First-principles data

OOH/Ir(111) (methylcyclopentadienyl precoverage 1.9 nm⁻²), simulation cell of 1.61 nm² in the surface plane | rev-vdW-DF2 (remark: an adsorbed state may be short-lived) | nearest surface Ir distance from adsorbate O 1.99 angstrom | d(O–O) in the adsorbate 1.47 angstrom | length of the O–H bond in the adsorbed state 1.00 angstrom
cubic BAs [F-43m], Si on B's site next to a vacancy of B, in its lowest form at each charge | DD-r2SCAN (remark: not checked against measurements) | lowest eigenvalue of the elastic dipole tensor in charge state -1, with the Fermi level at the VBM (positive for lattice expansion) 2.9 eV | intermediate principal value of the elastic dipole tensor (positive = expansive) for charge state -1, Fermi level at the VBM 12.8 eV | highest principal component of the elastic dipole tensor, P_max (charge state -1, Fermi level at the valence band maximum, positive for expansion of the host) 14.5 eV
aluminum nitride, Co at the Al position, charge state +2, free-carrier scattering neglected, defect concentration 1 × 10²⁰ cm⁻³, directionally averaged | r2SCAN + T-matrix and Boltzmann transport (remark: this method missed its lab check on dopants that give free carriers; the defect's scattering is probably a little low) | lattice thermal conductivity at room temperature with defect scattering from force-constant changes only 248 W m⁻¹ K⁻¹
monoclinic zirconia, Ta-H pair (Ta_Zr–H_i), charge +1, spin 1/2, about C1 symmetry, nucleus: Zr with 7 O at 2.05 to 2.25 Å, 3.4 Å from the atom with the most spin | PBEsol on HSE06 geometries (remark: hardly checked against measurements for such a metal; this charge is never the stable one; the isotropic part is numerically unsure by about 3 MHz; the isotropic part lacks core polarization) | isotropic ⁹¹Zr HFCC -12.3 MHz
clean α-Al2O3(0001) slab, surface Al atom (bonded to 3 O, and to C of the adsorbate; 0.5 Å above the adsorbate-free surface's top heavy atom) beside intact adsorbed C2H2, 0.73 nm⁻² coverage | HSE06 ΔSCF on r2SCAN+rVV10 geometries (remark: its calibration, in a metal, may not carry over) | E_B(Al 2p3/2) (adsorbate-free surface E_vac = 0, calibrated to one experimental line) 78.07 eV
layered hexagonal (held flat) Zn0.67Mg0.33O with Ga on 8.33% of the cation sites and compensating vacancies on 4.17% of the cation sites, stress-free, one quasi-random Zn26Mg16Ga4O48 cell | PBEsol (remark: not checked against measurements) | energy difference from the wurtzite phase, E − E_wurtzite 16.4 meV per formula unit
the reaction SiH3Cl* → SiH3* + Cl* on Si-terminated CoSi2(111) precovered with 1.8 PF3 per nm², 1.12 nm² cell | rev-vdW-DF2 (remark: not checked against measurements) | ΔE of reaction with adsorbates at infinite separation -0.61 eV
non-defective Hf–O bond near the monoclinic HfO2(001)/amorphous SiO2 interface, 0.1 Å into the monoclinic HfO2 from interface 2, total charge 0, reaction: among the atoms of Hf-O + H2, a step that breaks Si-O and H-H and forms Si-H, Si-O and O-H | RPBE + transition-state theory with a kT/h prefactor (remark: one path at one site in one model; a more direct path may be much lower; not checked against measurements) | decadic logarithm of the forward rate constant in 1/s, corrected for zero-point energy, at 125 °C -17.0 | decadic logarithm of the forward rate constant in 1/s, corrected for zero-point energy, at 400 °C -4.5 | zero-point-corrected log10 of the reverse reaction rate in s⁻¹ at 125 °C 3.5 | zero-point-corrected log10 of the reverse reaction rate in s⁻¹ at 400 °C 7.6
V-doped Ge (Fd-3m, 3.12 at.% substitutional V, 1.4×10²¹ cm⁻³), neutral dopants in a periodic supercell, undoped r2SCAN lattice parameters, without SOC, CBM taken at L | LAK on r2SCAN geometries (remark: the same calculation in HSE06 missed its lab check) | theoretical change in E_g on adding as many holes to the undoped host in jellium 0.007 eV | optical band gap widening (undoped host, same hole concentration, jellium background) 0.860 eV | optical effective mass m*_opt of the dopant-free host with as many holes and a uniform neutralizing background 0.329 m_e | unscreened intraband plasma energy ħω_p of the undoped host cell charged with an equal number of holes in jellium 2.39 eV
single Ta adatom at an A step (with a square microfacet) of Pt(111) | transition-state theory on RPBE with PBEsol's prefactor (remark: the same calculation in r2SCAN+rVV10 missed its lab check on barriers; the adatom is metastable, as it's lower once it enters or rearranges the surface) | k_terrace per path for hopping (T = 25 °C) 1.1e+11 s⁻¹
m-hafnium oxide, Mg-Y pair (Mg_Hf–Y_Hf), charge 0, spin 1/2, about C1 symmetry, nucleus: Hf with 7 O at 2.05 to 2.29 Å, 2.29 Å from the atom with the most spin | r2SCAN on HSE06 geometries | Voronoi atomic spin population ρ -0.005 electrons
Ge(110) surface with each topmost Ge atom bonded to one H atom, etch step (*Ge)(*GeH)2Ge• + CH3Cl(g) → (*Ge)(*GeH)2GeCl + CH3(g) (the dangling bond taking Cl from CH3Cl), periodic slab with a lateral area of 1.36 nm² | r2SCAN+rVV10 (remark: its k-points omit Γ, so the gap may be too wide) | slab valence band maximum (VBM) including surface states, relative to vacuum, before reaction -4.88 eV | lowest unoccupied level of the slab relative to the vacuum level before reaction -4.07 eV | highest occupied energy level of the slab relative to vacuum after the reaction step and removal of any gaseous product -5.20 eV
amorphous SiO2 with a surface OH density of 4.1 nm⁻², etch step (*O)2SiF2 + ClF3(g) → (*O)SiF3 + *OClF2 (ClF3 breaking the Si-O back bond; once the site has reacted with 1 HF), cleavage of the 1.61 Å bond of the Si initially coordinated by F at 1.57 and 1.58 Å and O at 1.60 and 1.61 Å, cell area 1.45 nm² | RPBE//r2SCAN+rVV10 (remark: r2SCAN+rVV10 missed its lab check on barriers; a higher saddle may lie on the way; a lower path may exist; one patch of a glass that a learned potential made; one site of one small amorphous model; the surface is metastable, as it has a lower form) | activation energy from the adsorbed state 0.84 eV | barrier height relative to the separated reactants 1.11 eV | E_a,rev 1.29 eV | overall energy barrier (largest rise from any state to a later one) 1.11 eV
clean Co(0001), Cl atom (bonded to Ta, and to 2 Co of the surface; one of 2 alike) of intact adsorbed TaCl5, 1.19 nm⁻² coverage | RPBE ΔSCF on r2SCAN+rVV10 geometries (remark: its lab check passed, but had no case like this) | BE(Cl 2p3/2) relative to the Fermi edge with single-line experimental calibration 198.90 eV
the reaction HCHO* → HCO* + H* on Rh(111) precovered with 1.9 (MeCp) per nm², 1.57 nm² cell | RPBE//rev-vdW-DF2 (remark: the clean surface's cell may differ in width) | transition-state destabilization relative to the clean surface, both energies referenced to the gas (positive = less stable) 0.08 eV
gaseous Te(CF3)2, name: bis(trifluoromethyl)tellurium | G0W0@ωB97X-D3(BJ)//ωB97X-D3(BJ) (remark: not checked against measurements) | electron binding energy of occupied level 2, numbered downward from the highest with degenerate levels taken together 12.1 eV | electron binding energy of occupied level 3, numbered downward from the highest with degenerate levels taken together 12.7 eV | electron binding energy of occupied level 4, numbered downward from the highest with degenerate levels taken together 15.6 eV | electron binding energy of occupied level 5, numbered downward from the highest with degenerate levels taken together 16.1 eV | electron binding energy of occupied level 6, numbered downward from the highest with degenerate levels taken together 16.4 eV | electron binding energy of occupied level 7, numbered downward from the highest with degenerate levels taken together 17.2 eV
NbSi2 [P6222], Ti on Nb's site | optB86b-vdW on r2SCAN geometries (remark: not checked against measurements) | solution energy of Ti relative to bulk Ti and bulk Nb -0.11 eV
bcc Mo symmetric tilt Σ9 (114)/[1-10] GB with Rh solute, A = 0.84 nm² per solute | r²SCAN (remark: only its sign was checked against measurements) | Rice-Wang change in cleavage work per impurity atom (negative when embrittling), impurity at its minimum-energy site on either cleaved surface -0.16 eV | change in work of separation per unit area (solute at its most stable site on either fracture surface) -0.03 J/m^2
MgO [Fm-3m], Cr on Mg's site, charge 0, spin 2, about D4h symmetry, nucleus: Cr with 6 O at 2.07 to 2.20 Å, part of the defect and with the most spin | r2SCAN on HSE06 geometries (remark: not checked against measurements) | chromium-53 nuclear quadrupole coupling constant (NQCC) -34.5 MHz
gallium nitride, Ca-Mn pair (Ca_Ga–Mn_Ga), global-minimum configuration found for each charge state | HSE06 (remark: not checked against measurements) | (+1/0) charge transition level above the VBM at -1.5% hydrostatic volume change 0.894 eV | (+1/0) charge transition level above the VBM at +1.5% hydrostatic volume change 0.868 eV | Fermi level above E_V at which the stable charge state changes between +1 and 0, with -2% biaxial strain in the (001) plane 0.937 eV | Fermi level above E_V at which the stable charge state changes between +1 and 0, with +2% biaxial strain in the (001) plane 0.697 eV | thermodynamic transition level (+1/0) relative to the valence band maximum, uniaxial stress along [100] giving -1% strain, energetically preferred orientation 0.842 eV | thermodynamic transition level (+1/0) relative to the valence band maximum, uniaxial stress along [100] giving +1% strain, energetically preferred orientation 0.811 eV
bilayer WSSe along the AbA BcB → AbA CaC sliding path (bottom layer Se-W-S, top layer S-W-Se, read upward), in-plane lattice strained +2% along both axes, site letters run upward, cations lowercase and anions uppercase | LDA (remark: the same calculation in r2SCAN+rVV10 missed its lab check) | shear domain wall width (Frenkel-Kontorova model) 3.53 nm
zinc blende GaN with Be on 12.5% of the cation sites and Ti on 12.5% of the cation sites, stress-free, one quasi-random Ga36Be6Ti6N48 cell | HSE06 on r2SCAN+rVV10 geometries (remark: not checked against measurements) | energy difference from the wurtzite phase, E − E_wurtzite 2.2 meV per formula unit
silicon, S-S pair (S_Si–S_Si), global-minimum configuration found for each charge state | HSE06 | ΔE_f (q = 0) at a hydrostatic volume change ΔV/V_0 = -1.5% -23 meV | ΔE_f (q = 0) at a hydrostatic volume change ΔV/V_0 = +1.5% 17 meV | ΔE_f at -2% biaxial strain in the (001) plane, lowest-energy defect orientation, q = 0 -165 meV | formation energy at -1% strain under [110] uniaxial stress relative to the unstrained crystal, charge state 0, energetically most favourable orientation -63 meV | formation energy at +1% strain under [110] uniaxial stress relative to the unstrained crystal, charge state 0, energetically most favourable orientation -24 meV
V_In near the Al2O3/In-terminated InP(001) interface, interface 1 (Al2O3 on the upper cation-terminated (001) face of InP), 0.2 Å into InP, bonded to 3 O + 2 P | HISS (remark: one site in one model; shallow levels aren't counted; the defect moves or rebonds away from this site; includes a wider rearrangement of the stack) | equilibrium charge state with E_F = E_VBM of InP 3 e | stable defect charge state at E_F = E_C of InP -3 e